Q: What does DFT-r2SCAN give for Ta5W2 (R-3m) (remark: metallic, and in good metals electrons carry most of the heat)?
A: The electronic contribution to the thermal conductivity at 300 K (Wiedemann–Franz law) is 53 W/(m K), the ratio of bulk to shear moduli (K/G) is 2.89, the P-wave velocity VP is 4.39 km/s, the sound velocity vT (shear mode) is 2.14 km/s, the average speed of sound is 2.40 km/s, the Debye temperature is 276 K and the minimum lattice contribution to the thermal conductivity is 0.72 W/(m K).

Q: What does DFT-r2SCAN give for ZrAuGa2 (P4/mmm) (remark: metallic, and in good metals electrons carry most of the heat)?
A: The electronic contribution to the thermal conductivity at 300 K (Wiedemann–Franz law) is 38 W/(m K), the ratio of bulk to shear moduli (K/G) is 2.36, the P-wave velocity VP is 4.41 km/s, the sound velocity vT (shear mode) is 2.29 km/s, the average speed of sound is 2.56 km/s, the Debye temperature is 294 K and the minimum lattice contribution to the thermal conductivity is 0.74 W/(m K).